Computed values

1. hydroxylated wz-ZnO(0001) with a bridging OH density of 5.6 nm⁻², after 3.7 nm⁻² of the OH were replaced by Br, 1.08 nm² supercell: r2SCAN+rVV10 (remark: from a provisional projection; the polar slab has an unscreened field) ⟨ICOHP⟩ of intact Zn–O back bonds, before modification, surface Zn sites taking up 1 added Br -1.98 eV, final-state average ICOHP of the unbroken back bonds to O of surface Zn atoms having 1 added Br neighbors -1.96 eV
2. fcc Al(111) with one surface Al vacancy per cell, surface cell area 111 Å²: DFT-r2SCAN (remark: not checked against measurements) share of surface-reflected electrons that conserve k∥ 0.73, R_inter (fraction of electrons reflected into another band) 0.05
3. gaseous IrCl3, name: iridium trichloride: CCSD(T)//ωB97X-D3(BJ) (remark: not checked against measurements) IP_vert 9.77 eV, E(neutral) − E(anion) with both at the neutral equilibrium geometry 3.21 eV
4. amorphous In2O3 (a-In2O3), 10 non-hydroxyl O atoms (those within 4 Å of the defect) at interstitial H (charge -1; as a hydroxyl; nearest metals In at 2.7 Å, In at 2.7 Å, In at 2.8 Å, In at 3.0 Å and In at 3.1 Å): DFT-r2SCAN (remark: not checked against measurements; a learned potential made the glass; it may ionize in a larger cell; metals trap two of the electrons, and in HSE06 such forms are almost never as stable as charge +1; without the cell's charged background, about 0.2 eV higher per unit of positive charge) average defect-induced change in the initial-state O 1s binding energy of the same atoms 0.00 eV
5. monoclinic hafnia, interstitial hydrogen, M_tot = 0 μ_B at q = +1, M_tot = 1 μ_B at q = 0, metastable state at q = 0: DD-r2SCAN (remark: one charge is never the lowest (negative U); the host also self-traps holes; such values missed their lab check) vertical transition energy for radiative hole capture, initial charge state 0 4.87 eV
6. the reaction SiH2Cl* → SiH2* + Cl* on Ni(111): r2SCAN+rVV10//rev-vdW-DF2 (remark: the same calculation in rev-vdW-DF2 missed its lab check) activation energy (Ea) relative to the adsorbed reactant state 0.24 eV
7. bare Si(100), with buckled dimers (p(2×2)), C atom (bonded to 3 H and In; one of 3 alike) of intact adsorbed InMe3, coverage 0.85 per nm²: r2SCAN on r2SCAN+rVV10 geometries (remark: at best metastable, as a reacted form is lower) ground-state q_Bader(C) -0.30 e, final-state Bader charge of C, including the core-hole charge -1.20 e, extra electrons in the adsorbate's Bader volumes with the core hole relative to the ground state (overestimate of charge transfer) 0.17, full span of initial-state C 1s XPS shifts within the set of like atoms (highest − lowest) 0.27 eV
8. gaseous AgCl(PH3)⁺, doublet, cation of: chloro(phosphine)silver: ωB97X-D3(BJ) zero-point energy 0.765 eV, harmonic frequency of the softest vibrational mode 40 cm⁻¹, largest harmonic wavenumber 2556 cm⁻¹
9. α-cristobalite SiO2(101) surface with a single-silanol density of 4.9 nm⁻², reaction O-SiH(NMe2)2* + H2O → O-SiH(NMe2)(OH)* + HNMe2 (co-reactant's ligand exchange; following O-H* + SiH(NMe2)3 → O-SiH(NMe2)2* + HNMe2; the grafted Si is bonded to one O of the surface), 1.63 nm² supercell: ωB97M-V//r2SCAN+rVV10 (remark: r2SCAN+rVV10 missed its lab check on barriers; a higher saddle may lie on the way; other bonds change too; the by-product is still bonded) barrier for the back reaction of the adsorbed products 0.56 eV
10. gas-phase reaction of RhCl(PF3) with CH3CH2I giving the oxidative-addition product Rh(C2H5)ClI(PF3): ωB97X-D3(BJ) molar reaction entropy ΔrS at T = 298 K and p = 1 bar -187.5 J/(mol K), change in zero-point energy on reaction 4.1 kJ/mol
11. gaseous SeCl(NEt2): PBE0-D3(BJ) permanent dipole moment 2.91 D, energy of the highest occupied molecular orbital -6.48 eV, calculated E_LUMO − E_HOMO 4.79 eV, E_ZPE 369.0 kJ/mol, S° at T = 298 K 410 J/(mol K), ω of the strongest IR band (harmonic) 349 cm⁻¹
12. InGaZnO4 (amorphous, low density, 4.75 g/cm³), O atom (bonded to 2 Ga and 2 Zn; to 1 Ga and 2 Zn without the defect; 2.94 Å from the defect) at an O vacancy holding two H (charge 0; as two H on metals; the missing O was bonded to 2 In and 1 Ga; nearest metals Ga at 1.7 Å, In at 2.0 Å, In at 2.4 Å, Ga at 3.3 Å and Zn at 3.8 Å): DFT-r2SCAN (remark: not checked against measurements; a learned potential made the glass; with the core hole its sign may differ) O 1s BE shift (initial state only) vs. mean O BE of the defect-free film 0.23 eV, O 1s BE shift (initial state only, same atom, defective minus pristine) 0.40 eV